{"compound": "bare Ru(0001)", "system": "surface Ru atom (bonded to 9 Ru, and to C of the adsorbate; level with the adsorbate-free surface's top heavy atom) beside reacted Ru(EtCp)2 (rearranged), coverage 0.99 per nm²", "method": "r²SCAN on r²SCAN+rVV10 geometries", "remark": "other products may be lower", "Bader charge of Ru (ground state) [e]": 0.10, "Bader charge of Ru (with the core hole, counting its charge) [e]": -0.20}